bare Pt(111), ordered monolayer of the phosphonic acid C18H39O3P (R-PO(OH)2 → RPO3H* + ½ H2, R = octadecyl), 4.28 molecules per nm², 2 per cell; optB88-vdW on rev-vdW-DF2 geometries (remark: not checked against measurements; noisy by about 0.05 eV); φ (uncoated substrate) 5.98 eV